Calculated properties

crystal, symmetry, method, G [GPa], modulus of elasticity in tension [GPa]
Ag2Al5, R-3m, DFT (r2SCAN), 34, 91
MgCoNi, Imma, DFT (r2SCAN), 62, 161
LaMgSi, Pnma, DFT (r2SCAN), 36, 89
Li2Mg2Si4O11, P-1, DFT (r2SCAN), 48, 121
La2Mn3FeSi4, P-4m2, DFT (r2SCAN), 73, 174
YTa(AsO4)2(SO4), Cc, DFT (r2SCAN), 21, 56
Pd4H3, R-3m, r2SCAN+rVV10, 41, 113
Zr3SnC, Cmcm, DFT (r2SCAN), 77, 194